First-principles data

Q: What does DD-RSH-CAM with spin-orbit coupling give for GaCsS2-mC16?
A: The computed excess of the least direct gap over the band gap by DD-RSH-CAM is 0.02 eV.

Q: What does DD-RSH-CAM with spin-orbit coupling give for NaGeB3 (Pm)?
A: The computed excess of the least direct gap over the band gap by DD-RSH-CAM is 0.00 eV.

Task: estimate the DD-RSH-CAM with spin-orbit coupling result for Sn2SbSe2I3 (Cmc21).
Answer: computed excess of the least direct gap over the band gap by DD-RSH-CAM 0.14 eV

Task: estimate the DD-RSH-CAM result for CaO2 (calcium peroxide) (Pnma).
Answer: computed excess of the least direct gap over the band gap by DD-RSH-CAM 0.36 eV

Task: estimate the DD-RSH-CAM result for Ca3Mg3N4 (P3m1).
Answer: computed excess of the least direct gap over the band gap by DD-RSH-CAM 0.04 eV

Task: estimate the DD-RSH-CAM with spin-orbit coupling result for BiBaF6 (C2).
Answer: computed excess of the least direct gap over the band gap by DD-RSH-CAM 0.05 eV

Task: estimate the DD-RSH-CAM result for Li(NH3)Cl (lithium chloride monoammoniate) (Cmc21).
Answer: computed excess of the least direct gap over the band gap by DD-RSH-CAM 0.00 eV

Q: What does DD-RSH-CAM with spin-orbit coupling give for kesterite-type ZnAg2GeSe4?
A: The computed excess of the least direct gap over the band gap by DD-RSH-CAM is 0.00 eV.

Task: estimate the DD-RSH-CAM with spin-orbit coupling result for ZnBa2P2 (Ibam).
Answer: computed excess of the least direct gap over the band gap by DD-RSH-CAM 0.13 eV

Task: estimate the DD-RSH-CAM result for cristobalite-type boron phosphate.
Answer: computed excess of the least direct gap over the band gap by DD-RSH-CAM 0.26 eV

Q: What does DD-RSH-CAM give for NaK2P (P63/mmc)?
A: The computed excess of the least direct gap over the band gap by DD-RSH-CAM is 0.00 eV.

Task: estimate the DD-RSH-CAM result for MgAl2O7B2 (R-3c).
Answer: computed excess of the least direct gap over the band gap by DD-RSH-CAM 0.00 eV